DFT results

C at the Σ9 (114)[1-10] symmetric tilt grain boundary in bcc W, 1.17 solute atoms per nm² by DFT (PBEsol) (remark: the same calculation in r2SCAN missed its lab check) -> segregation energy from its most stable site in bulk W (negative if bound) (most stable site) -3.19 eV